With GGA-PBEsol, we obtain for HfZr3C2N2 in Pmm2 a near-Fermi-level density of states (DOS, window half-width ≈ 0.4 eV) of 0.235 states/eV per atom. Calculations on La2Ru5Si4 in Fmmm, orthorhombic with SG4 yield a near-Fermi-level density of states (DOS, window half-width ≈ 0.4 eV) of 0.380 states/eV per atom. Calculations on the (0001) facet of CoCu in R-3m, rhombohedral (16.4 Å thick film) with GGA-PBEsol yield a workfunction of 5.09 eV. Calculations on the (001) facet of NaRuBi2O6 in P2_1/c, monoclinic (16.0 Å thick film) with HSE (remark: not the ground state; doubtful: two programs disagree under PBEsol) yield a net magnetization of 0.30 Bohr magnetons per atom.